First-principles data

1. monoclinic ordered PtSi$_{0.25}$Ge$_{0.75}$ in Pm, No. 6: r²SCAN+SOC (remark: doubtful: it includes the strain energy of another functional's geometry) energy of formation -0.5 eV per atom
2. orthorhombic ZrP$_{2}$ in Pnma, No. 62: RPBE (remark: doubtful: it includes the strain energy of another functional's geometry) energy of formation -1.0 eV per atom